amorphous InGaZnO4, Zn atom (bonded to 4 O; 2.40 Å from the defect) at interstitial H (charge -1; as a hydroxyl; nearest metals Zn at 2.4 Å, Zn at 2.4 Å, Zn at 2.5 Å, In at 2.7 Å and Ga at 2.8 Å); LAK on r2SCAN geometries (remark: such values missed their lab check; a learned potential made the glass; metals trap two of the electrons, and in HSE06 such forms are almost never as stable as charge +1; includes a lasting rearrangement of the glass); quadrupole coupling C_Q of ⁶⁷Zn -28.9 MHz